Simulation summary

With DFT-r2SCAN, we obtain for tetragonal TaRh2Al [P4/mmm] (at the lattice parameters of WRh2Al) a calculated band-gap energy of 0.00 eV.
With PET-OMat-S (machine-learned potential), we obtain for trigonal MgZn2As2 [P-3m1] a volume of 19.7 Å³ per atom.
With DFT-HSE06, we obtain for tetragonal MoMnAl [I4mm] a C13 of 150.4 GPa, a C33 of 312.4 GPa, a C44 of 123.1 GPa, a Poisson's ratio (Voigt–Reuss–Hill average) of 0.253, a longitudinal wave speed cL in a polycrystal of 7.141 km/s and a speed of sound (shear waves, polycrystal) of 4.104 km/s.
With DFT-PBEsol, we obtain for trigonal V2Fe [P-3m1] (under 2.5 GPa pressure) a N(E) within ~0.2 eV of EF of 0.584 states/eV per atom.
Calculations on Cs2RbAlF6 [Fm-3m] with SCAN yield a calculated band-gap energy of 7.60 eV.
With vdW-DF2, we obtain for monoclinic CoAsS4 [C2/m] (remark: without LO-TO splitting) a maximum zone-center phonon frequency (no LO-TO splitting) of 324 cm⁻¹.
Calculations on monoclinic MgSiO3 [P2_1/m] with LDA (VWN) yield a calculated lowest direct band-gap energy E_dir of 4.968 eV. In the lab, MgSiO3 (enstatite, Pbca) shows a band gap of 8.8 eV (300 K, normal-incidence specular reflectance).
With DFT-r2SCAN, we obtain for orthorhombic CaLaAuCu [Amm2] (at the lattice parameters of CaLaPdCu) a min. optical phonon freq. at Γ (imag. as negative) of 78.74 cm⁻¹.
With r2SCAN+rVV10, we obtain for cubic Au2Si [Fm-3m] (remark: doubtful: it includes the strain energy of another functional's geometry) an E_f of 0.05 eV atom⁻¹.
With PET-OMAD-S (machine-learned potential), we obtain for rhombohedral SbAsN6 [R3] a min. optical phonon freq. at Γ (imag. as negative) of 161.0 cm⁻¹.
Calculations on trigonal Ge7Sn9 [P3m1] with PBEsol+SOC yield a calculated band-gap energy of 0.00 eV.
Calculations on monoclinic NbW2S4Te2 [Cm] (under 1.5 GPa pressure) with BEEF-vdW yield a N(E) within ~0.2 eV of EF of 0.434 states/eV per atom.